Simulation summary

ErZn, (110)-oriented slab, ~7 Å thick, outermost Er replaced by Lu by GGA-PBEsol -> work function Φ 3.75 eV
Ta5Ru(1 1 0) surface (space group P4/mmm), film thickness 11.3 Å by MS-PBEl -> work function Φ 4.49 eV
Pd4As(1 0 1) surface (space group P-42_1c), film thickness 7.6 Å by r²SCAN+SOC -> work function Φ 4.52 eV
TiMoAl2(0 1 0) surface (space group Imm2), film thickness 12.6 Å by OFR2 -> work function Φ 4.27 eV
TiPdAu2 (space group Pmmn), (100) surface, 9.4 Å film by LDA -> work function Φ 4.93 eV
LaIrAl3, (100)-oriented slab, ~9 Å thick, outermost Al replaced by Ga by HSE06 -> work function Φ 3.84 eV
Ti2PtNi2 (space group P4/mbm), (100) surface, 13.4 Å film by HSE06 -> work function Φ 3.94 eV
BaSrCuGe (space group R3m), (11-20) surface, 8.6 Å film by LDA -> work function Φ 2.82 eV
Y2Hf2Ir3(10-11) surface (space group R-3m), film thickness 11.7 Å by GGA-PBEsol -> work function Φ 3.37 eV
TiCrAs(10-10) surface (space group P-62m), film thickness 17.0 Å by r²SCAN (remark: doubtful) -> work function Φ 4.06 eV
Ni2AuIn (space group I-4m2), (100) surface, 7.6 Å film by HSE06 -> work function Φ 4.45 eV
RhPt2Bi4, (001) film, about 12 Å thick (on the ordered crystal's own axes), with Sn for the outermost Bi by HSE06 -> work function Φ 4.43 eV
CuAlGe(1 1 0) surface (space group F-43m), film thickness 10.1 Å by HSE06 -> work function Φ 4.62 eV
CaPtAl4(1 1 0) surface (space group Cmcm), film thickness 12.1 Å by vdW-DF-cx (remark: doubtful: the cells may differ in a second way, such as a distortion that only some of them made, so their differences needn't come from the stated change) -> work function Φ 3.71 eV
Pu2Ni2Sn(1 0 0) surface (space group P4/mbm), film thickness 7.0 Å by HISS (remark: not the ground state) -> work function Φ 3.03 eV
IrCoCuAl(1 1 0) surface (space group F-43m), film thickness 6.2 Å by r²SCAN -> work function Φ 4.88 eV
Nb2MnSi2(1 0 0) surface (space group P4/mbm), film thickness 9.5 Å by GGA-PBEsol (remark: not the ground state) -> work function Φ 4.19 eV
VMo4GeSi2(1 0 1) surface (space group I4/mcm), film thickness 6.5 Å by BLYP -> work function Φ 3.68 eV
CaMgAu2 (space group P4/mmm), (110) surface, 12.1 Å film by r²SCAN+SOC -> work function Φ 3.33 eV
YCo2Ga2(1 0 0) surface (space group I4/mmm), film thickness 4.0 Å by r²SCAN (remark: doubtful) -> work function Φ 4.01 eV
Ti3MoC3 (space group Cmcm), (001) surface, 8.6 Å film by GGA-PBEsol -> work function Φ 4.23 eV
SrMg2Ag (space group Cmcm), (001) surface, 4.2 Å film by mTASK -> work function Φ 2.48 eV
α-TiAu(1 0 0) surface, film thickness 6.6 Å by HISS -> work function Φ 3.67 eV
NbNi2Te2Se (space group P2_1/m), nanosheet, 2 ML by LDA -> work function Φ 4.91 eV
Ca2Pd2Bi(1 0 0) surface (space group P4/mbm), film thickness 11.6 Å by r²SCAN+rVV10+SOC -> work function Φ 2.92 eV
SrPd2Sb2, (100)-oriented slab, thickness ≈ 14 Å by r²SCAN -> work function Φ 4.08 eV
AuO(1 1 0) surface (space group I4_1/a), film thickness 12.0 Å by MS0 -> work function Φ 6.12 eV
WRhPt(1 1 0) surface (space group I4mm), film thickness 3.9 Å by LDA -> work function Φ 5.05 eV
RhCu2Al3(11-20) surface (space group P-3m1), film thickness 8.4 Å by HISS -> work function Φ 4.76 eV
YbNi2Si2 (space group I4/mmm), (100) surface, 7.8 Å film by optB86b-vdW -> work function Φ 4.32 eV
MnAu3, (100) film, about 8 Å thick by WC -> work function Φ 4.56 eV
Mg3Zn2In(1 1 0) surface (space group P4/mmm), film thickness 6.9 Å by r²SCAN (remark: doubtful: the cells may differ in a second way, such as a distortion that only some of them made, so their differences needn't come from the stated change) -> work function Φ 3.99 eV